Computed values

We ran HISS on Vac_Si in HfSiO4 (hafnium silicate) [I41/amd, tetragonal] (total magnetization (μB): 3 for q = +1, 2 for q = 0) (remark: the same atoms are lower as another defect; the spin is unsure; such barriers missed their lab check, and real ones can be far lower) and found that its non-radiative hole-capture barrier by Marcus theory, starting from charge state 0 is 0.06 eV.

When B_i in 4H-silicon carbide (total magnetization (μB): 1 for q = +2, 0 for q = +1) is calculated with DFT-HSE06 (remark: other motions may carry the capture; such barriers missed their lab check, and real ones can be far lower), the electron capture barrier from Marcus theory (initial charge state +2) is 0.61 eV.

We ran DFT-r2SCAN on C_O in monoclinic gallium(III) oxide (oxygen site having 3 gallium neighbours, mean distance 1.87 Å, excess of spin-up over spin-down worth 1 μB at charge +5 and 0 μB at charge +4) (remark: it has rearranged away from the named sites; the same atoms are lower as another defect; an unsure charge correction; one vibration describes it poorly; one charge would lose its carrier to a band; the host also self-traps holes; from an extrapolated curve; such barriers missed their lab check, and real ones can be far lower) and found that its non-radiative hole-capture barrier by Marcus theory, starting from charge state +4 is 0.56 eV.

We ran DD-r²SCAN on Pt on Si's site in α-quartz SiO2 [P3221] (net spin 1 μB at charge +1 and 2 μB at charge 0) (remark: the spin is unsure; such barriers missed their lab check, and real ones can be far lower) and found that its non-radiative hole-capture barrier by Marcus theory, starting from charge state 0 is 0.32 eV.

We ran DD-r²SCAN on Fe_In in bixbyite indium(III) oxide [Ia-3, cubic] (on In bonded to 6 O at 2.18 Å on average, magnetization 3 μB per cell at charge +2 and 4 μB per cell at charge +1, not the lowest-energy form at charge +1) (remark: such barriers missed their lab check, and real ones can be far lower) and found that its electron capture barrier from Marcus theory (initial charge state +2) is 1.07 eV.

We ran DD-r²SCAN on P on O's site in MgO [Fm-3m] (net spin 2 μB at charge +1 and 1 μB at charge 0) (remark: the carrier changes its orbital on the way; such barriers missed their lab check, and real ones can be far lower) and found that its non-radiative hole-capture barrier by Marcus theory, starting from charge state 0 is 0.92 eV.

When Ir_Al in corundum (aluminum oxide) (total magnetization (μB): 2 for q = -2, 1 for q = -3) is calculated with DFT-r2SCAN (remark: one charge is never the lowest (negative U); the spin is unsure; one vibration describes it poorly; from an extrapolated curve; such barriers missed their lab check, and real ones can be far lower), the electron capture barrier from Marcus theory (initial charge state -2) is 0.27 eV and the non-radiative hole-capture barrier by Marcus theory, starting from charge state -3 is 1.04 eV.

When Pt_Ga in CuAu-I ordered In0.5Ga0.5As [P-4m2, tetragonal] (total magnetization (μB): 0 for q = +1, 1 for q = 0) is calculated with HISS (remark: the spin is unsure; such barriers missed their lab check, and real ones can be far lower), the electron capture barrier from Marcus theory (initial charge state +1) is 1.21 eV, the classical activation energy for hole capture at charge 0, from the CC diagram is 0.02 eV and the non-radiative hole-capture barrier by Marcus theory, starting from charge state 0 is 0.01 eV.

When S_O in monoclinic hafnia (oxygen site having 3 hafnium neighbours, mean distance 2.08 Å, excess of spin-up over spin-down worth 0 μB at charge +8 and 1 μB at charge +7) is calculated with DFT-r2SCAN (remark: it has rearranged away from the named sites; the same atoms are lower as another defect; one charge is never the lowest (negative U); an unsure charge correction; the carrier changes its orbital on the way; one vibration describes it poorly; from an extrapolated curve; such barriers missed their lab check, and real ones can be far lower), the electron capture barrier from Marcus theory (initial charge state +8) is 0.12 eV.

When Si_N in alpha-gallium nitride (total magnetization (μB): 0 for q = +5, 1 for q = +4) is calculated with DFT-HSE06 (remark: it has rearranged away from the named sites; one charge is never the lowest (negative U); the same atoms are lower as another defect; an unsure charge correction; the carrier changes its orbital on the way; such barriers missed their lab check, and real ones can be far lower), the electron capture barrier from Marcus theory (initial charge state +5) is 0.69 eV, the classical activation energy for hole capture at charge +4, from the CC diagram is 0.00 eV and the non-radiative hole-capture barrier by Marcus theory, starting from charge state +4 is 0.01 eV.

We ran DFT-HSE06 on a vacancy of Si next to a vacancy of Si in diamond cubic Si [Fd-3m] (net spin 0 μB at charge 0 and 1 μB at charge -1) (remark: may be a broken-symmetry spin state; the spin is unsure; such barriers missed their lab check, and real ones can be far lower) and found that its electron capture barrier from Marcus theory (initial charge state 0) is 0.02 eV and its non-radiative hole-capture barrier by Marcus theory, starting from charge state -1 is 0.42 eV.

When a vacancy of Si in Si2N2O [Cmc21] (net spin 0 μB at charge 0 and 1 μB at charge -1, in a metastable form at charge 0) is calculated with DD-r²SCAN (remark: a lower electronic state was found; one charge is never the lowest (negative U); the carrier changes its orbital on the way; one vibration describes it poorly; such barriers missed their lab check, and real ones can be far lower), the electron capture barrier from Marcus theory (initial charge state 0) is 1.58 eV, the classical activation energy for hole capture at charge -1, from the CC diagram is 0.08 eV and the non-radiative hole-capture barrier by Marcus theory, starting from charge state -1 is 0.05 eV.

When a vacancy of Ge next to interstitial F in zinc-blende SiGe [F-43m] (an ordered alloy, net spin 2 μB at charge -1 and 1 μB at charge -2) is calculated with DFT-r2SCAN (remark: the spin is unsure; one charge would lose its carrier to a band; from an extrapolated curve; such barriers missed their lab check, and real ones can be far lower), the electron capture barrier from Marcus theory (initial charge state -1) is 0.05 eV, the classical activation energy for hole capture at charge -2, from the CC diagram is 1.10 eV and the non-radiative hole-capture barrier by Marcus theory, starting from charge state -2 is 0.93 eV.

We ran DD-r²SCAN on W_Hf in ordered Hf0.5Zr0.5O2 [Pc, monoclinic] (total magnetization (μB): 1 for q = +1, 2 for q = 0) (remark: the host also self-traps holes; such barriers missed their lab check, and real ones can be far lower) and found that its non-radiative hole-capture barrier by Marcus theory, starting from charge state 0 is 1.89 eV.

When Zn_Al in wurtzite aluminum nitride (total magnetization (μB): 1 for q = 0, 0 for q = -1) is calculated with DFT-r2SCAN (remark: such barriers missed their lab check, and real ones can be far lower), the non-radiative hole-capture barrier by Marcus theory, starting from charge state -1 is 0.00 eV.

When Vac_Zn in InGaZnO4 (IGZO) [P2/m, monoclinic] (ordered-cation model, N↑ − N↓ equivalent to 0 μB at q = 0 and 1 μB at q = -1, q = 0 not in its lowest-energy configuration but a metastable one) is calculated with DFT-HSE06 (remark: one charge is never the lowest (negative U); may be a broken-symmetry spin state; the carrier changes its orbital on the way; from an extrapolated curve; such barriers missed their lab check, and real ones can be far lower), the electron capture barrier from Marcus theory (initial charge state 0) is 0.51 eV, the classical activation energy for hole capture at charge -1, from the CC diagram is 0.01 eV and the non-radiative hole-capture barrier by Marcus theory, starting from charge state -1 is 0.01 eV.